Computed values

Formula & System & Functional & Remark & Polycrystalline bulk modulus in the Hill approximation [GPa] & Isotropic aggregate shear modulus, (G$_{V}$ + G$_{R}$)/2 [GPa] \\
\hline
ZrO$_{2}$ in the monoclinic P21/c phase, Al substituting on 6.25% of cation sites and H on 3.12% of anion sites & stress-free, one quasi-random Zr30Al2O62H2 cell & r²SCAN+rVV10 & not checked against measurements & 186 & 87 \\